Simulation summary

At the HSE06 at r²SCAN's lattice level, the Cl-N pair (Cl(Se)–N(Se)) in sphalerite ZnSe (charge 0, Cs symmetry, local vibrational mode: the 2nd highest of 4) shows a harmonic wavenumber (64-site cell, one k-point) of 559 cm-1.

According to r²SCAN+rVV10, the band of the Si-O stretch of OH bonded to Ga and Si (mixed with the Si-O stretch of OH bonded to Hf and Si; one mode per cell) at the reacting site after the step Ga-O-H* + HfCl4 → Ga-O-HfCl3* + HCl (earlier: GaMe3 binds at O-H and loses Me as CH4, then H2O replaces the grafted group's Me with OH, releasing CH4 (twice)) on α-cristobalite SiO2(101) surface with 4.9 single silanol groups per nm² (1.6 nm² cell) (remark: such values missed their lab check in r2SCAN+rVV10; the product may have lower forms) has a harmonic wavenumber of 819 cm-1.

According to r²SCAN+rVV10, a gain peak (mostly the symmetric C-H stretch of CH3 bonded to O; the lower in wavenumber of 2 such) in the infrared difference spectrum (after less before, reacting groups only, field normal to the surface, 20 cm-1 line width) of the step Si-H* + SiPh(OMe)3 → Si-SiPh(OMe)2* + MeOH on Si(100)-(2×1), with one H on each dimer atom (1.2 nm² cell) (remark: the product may have lower forms) has a harmonic wavenumber of 2966 cm-1.

At the rev-vdW-DF2 level, the band of the rock of CH3 bonded to N (the 3rd highest in wavenumber of 3 such; one mode per cell) at the reacting site after the step SiMe3(NMe2) → SiMe3* + NMe2* on bare Cu(111) (0.9 nm² cell) (remark: such values missed their lab check in r2SCAN+rVV10; the product may have lower forms) shows a harmonic wavenumber of 1054 cm-1.

According to DFT-PBEsol, the band of the less bonded S-H stretch of hydrogen-bonded SH2 bonded to Zn (one mode per cell) on zinc-blende ZnS(110), with one H2S for each top Zn, a third of them split into SH and H (1.2 nm² cell) has a harmonic wavenumber of 2221 cm-1.

At the PBEsol at r²SCAN's lattice level, the Cl-H pair (Cl(O)–H(i)) in m-ZrO2 (charge -1, at a 3-fold site of O, C1 symmetry, local vibrational mode: the 2nd highest of 3) shows a harmonic wavenumber (72-site cell, one k-point) of 1123 cm-1.

According to DFT-PBEsol, the band of the bend of CH bonded to two C and Hf (mixed with the bend of OH bonded to two Hf; the 6th highest in wavenumber of 6 such; 7 modes per cell) at the reacting site after the step O-H* + HfCp2Cl2 → O-Hf(C5H5)2Cl* + HCl on hydroxylated monoclinic HfO2(-111), with 2.3 terminal OH and 2.3 bridging OH per nm² (1.3 nm² cell) (remark: such values missed their lab check in r2SCAN+rVV10; the product may have lower forms) has a harmonic wavenumber (intensity-weighted mean) of 798 cm-1.

At the HSE06 at r²SCAN's lattice level, the N-P pair (N(O)–P(Si)) in HfSiO4 in No. 141 (charge 0, Cs symmetry, local vibrational mode: the 2nd highest of 2, in a phonon gap) (remark: its lab check passed, but had no case like this; may lie within the host's longitudinal optical band) shows a harmonic wavenumber of 711 cm-1.

At the HSE06 at r²SCAN's lattice level, the Si-vacancy pair (Si(Ga)–V(Ga)) in alpha-GaN (charge 0, C1 symmetry, local vibrational mode: the 2nd highest of 7, mostly of atoms other than the defect's Si) (remark: the ground state's spin is unsure; may lie within the host's longitudinal optical band) shows a harmonic wavenumber of 767 cm-1.

According to DFT-PBEsol, the band of the antisymmetric deformation of CH3 bonded to N (3 modes per cell) at the reacting site after the step SiMe3(NMe2) → SiMe3* + NMe2* on clean InAs(110) slab (1.6 nm² cell) (remark: the product may have lower forms) has a harmonic wavenumber (intensity-weighted mean) of 1416 cm-1.

At the r²SCAN+rVV10 level, the band of the bend of OH bonded to three Ti (2 modes per cell) at the reacting site before the step O-H* + SiMe3(NMe2) → O-SiMe3* + HNMe2 on TiN(111) with 1 ML O in the next-layer N positions and H on one third of the O (0.9 nm² cell) (remark: such values missed their lab check in r2SCAN+rVV10; an idealized termination) shows a harmonic wavenumber (intensity-weighted mean) of 624 cm-1 and a harmonic wavenumber with D in place of H of 485 cm-1.

According to r²SCAN+rVV10, the band of the rock of CH3 bonded to C (mixed with the twist of CH2 bonded to C and Zn; the 3rd highest in wavenumber of 4 such; 3 modes per cell) at the reacting site after the step ZnEt2 → ZnEt* + Et* on Ru(0001) covered by a quarter monolayer of hcp-hollow O in a (2×2) structure (1.0 nm² cell) (remark: such values missed their lab check in r2SCAN+rVV10; the product may have lower forms) has a harmonic wavenumber (intensity-weighted mean) of 944 cm-1 and a harmonic wavenumber with D in place of H of 693 cm-1.

At the DFT-PBEsol level, the band of the Ga-O stretch of O bonded to Ga and Ti (mixed with the Ti-O stretch of OH bonded to Ga and Ti; Ti-Cl stretch of Cl bonded to Ti; one mode per cell) at the reacting site after the step O-H* + TiCl4 → O-TiCl3* + HCl on amorphous InGaZnO4 surface with 6.9 OH groups per nm² (1.2 nm² cell) (remark: such values missed their lab check in r2SCAN+rVV10; one small patch, and a learned potential made the glass; the product may have lower forms) shows a harmonic wavenumber of 457 cm-1.

At the rev-vdW-DF2 level, the band of the twist of CH2 bonded to two C (the higher in wavenumber of 2 such; one mode per cell) at the reacting site after the step Ru(chd)(CO)3 → Ru(chd)(CO)2* + CO (chd = 1,3-cyclohexadiene) on β-Si3N4(0001) with 6.0 NH2/nm² and 6.0 NH/nm² (1.5 nm² cell) (remark: such values missed their lab check in r2SCAN+rVV10; the product may have lower forms) shows a harmonic wavenumber of 1214 cm-1.

According to HSE06 at r²SCAN's lattice, the P-P pair (P(Si)–P(Si)) in Si2N2O in No. 36 (charge 0, C1 symmetry, local vibrational mode: the 2nd highest of 2, mostly of atoms other than the defect's P, in a phonon gap) (remark: its lab check passed, but had no case like this) has a harmonic wavenumber of 876 cm-1.

According to HSE06 at r²SCAN's lattice, Al on Si's site next to B on C's site in 4H-SiC in P63mc (4H polytype, charge +4, C3v symmetry, local vibrational mode: the 2nd highest of 2, mostly of atoms other than the defect's B, in a phonon gap) (remark: its lab check passed, but had no case like this) has a harmonic wavenumber of 679 cm-1.

At the rev-vdW-DF2 level, the band of the bend of OH bonded to Al and Hf (the lower in wavenumber of 2 such; one mode per cell) at the reacting site after the step O-H* + HfCl4 → O-HfCl3* + HCl on AlN(10-10) with 1 ML OH atop surface Al and 1 ML H atop surface N (one per site) (0.9 nm² cell) (remark: the product may have lower forms; less sure, as it couples to atoms that were held) shows a harmonic wavenumber of 655 cm-1.

According to DFT-PBEsol, the C-In pair (C(Ge)–In(Ge)) in alpha-Ge (at the measured lattice, charge -1, C3v symmetry, local vibrational mode: the 2nd highest of 2, mainly a stretch of In-C) has a harmonic wavenumber (64-site cell, one k-point) of 500 cm-1.

According to DFT-r2SCAN, the N-H pair (N(O)–H(i)) in cuprite (Cu2O) (charge 0, Cs symmetry, local vibrational mode: the 2nd highest of 5, a bend or wag of H across its bond to N) (remark: the structure may be metastable in r2SCAN) has a harmonic wavenumber of 887 cm-1 and a harmonic wavenumber (¹⁵N in place of ¹⁴N at the defect's N) of 886 cm-1.

According to DFT-PBEsol, the band of the bend of OH bonded to Ti (mixed with the Ti-O stretch of OH bonded to Ti; the 4th highest in wavenumber of 4 such; one mode per cell) on anatase TiO2(001) surface carrying 4.7 terminal OH groups per nm² (1.3 nm² cell) (remark: such values missed their lab check in r2SCAN+rVV10; the real surface's full reconstruction is left out; less sure, as it couples to atoms that were held) has a harmonic wavenumber of 610 cm-1.

According to rev-vdW-DF2, the band of the C-C stretch of CH3 bonded to C (one mode per cell) at the reacting site before the step Et* + H* → C2H6 (earlier: C2H6 dissociates at a bond to H) on pristine Rh(111) (1.0 nm² cell) (remark: such values missed their lab check in r2SCAN+rVV10) has a harmonic wavenumber of 988 cm-1.

According to DFT-PBEsol, the band of the antisymmetric La-O stretch of O bonded to three La and Si (mixed with the skeletal bend at Si bonded to three C and O; skeletal bend at La bonded to six O; one mode per cell) at the reacting site after the step O-H* + SiMe3(NMe2) → O-SiMe3* + HNMe2 on La2O3(0001) (hexagonal, hydroxylated, 10.0 OH/nm²) (1.2 nm² cell) (remark: such values missed their lab check in r2SCAN+rVV10; one of several forms of this termination; the product may have lower forms; less sure, as it couples to atoms that were held) has a harmonic wavenumber of 303 cm-1.

According to DFT-PBEsol, the band of the skeletal bend at CH bonded to two C and O (mixed with the rock of CH3 bonded to C; one mode per cell) at the reacting site after the step AlMe2(OiPr) → AlMe(OiPr)* + Me* on bare Mo(110) (1.1 nm² cell) (remark: such values missed their lab check in r2SCAN+rVV10; the product may have lower forms) has a harmonic wavenumber of 368 cm-1.

According to DFT-PBEsol, the band of the C-H stretch of CH3 bonded to N (the higher in wavenumber of 2 such; 2 modes per cell) at the reacting site after the step SiMe3* → SiMe2* + Me* (earlier: SiMe3(NMe2) dissociates at its bond to NMe2) on pristine Ir(111) (1.0 nm² cell) (remark: such values missed their lab check in r2SCAN+rVV10; the product may have lower forms) has a harmonic wavenumber (intensity-weighted mean) of 2935 cm-1.